According to r²SCAN+rVV10, InMe3 adsorbed on bare Ge(100), with buckled dimers (p(2×2)) (coverage 0.78 per nm², reacted: split into InC2H6 (on Ge) and CH3 (on Ge), 1 In-C bond opened) has a shortest bond from adsorbate In to surface Ge of 2.60 Å and a shortest bond from adsorbate C to surface Ge of 1.97 Å.